DFT results

[r²SCAN] BaLaRh2Ge2 [P4mm]: formation energy from the elements = -0.80 eV per atom
[rVV10] HfZr2Al [P4/mmm]: lowest optical phonon frequency at Γ (imaginary shown as negative) = 142.1 1/cm
[WC] magnesite (MgCO3) [R-3c], +1.5% biaxial strain in the (0001) plane, other dimensions held: hole conductivity effective mass (directional harmonic mean) = 3.098 m_0, strain energy = 4.192 meV atom⁻¹, average in-plane stress (σ_xx + σ_yy)/2 (tensile > 0) = 4.574 GPa
[PET-OMAD-S+D3(BJ) (machine-learned potential)] Mg2H2O3 [P-3m1], under uniaxial strain of -3% in the [11-20] direction (remark: without LO-TO splitting): ω_max(Γ) = 3747 1/cm